Simulation summary

potassium metasilicate (K<sub>2</sub>SiO<sub>3</sub>) [Cmce] | hybrid DFT (HSE06) | computed bandgap 6.08 eV
BaSrCa5 [C2/c] | DFT (r2SCAN) | computed bandgap 0.00 eV
Ag<sub>6</sub>PtF<sub>12</sub> [R-3] | hybrid DFT (HSE06) | computed bandgap 0.00 eV
N3 Pr1 W1 [R3c, #161] | hybrid DFT (HSE06) (remark: 4f levels left out) | computed bandgap 2.17 eV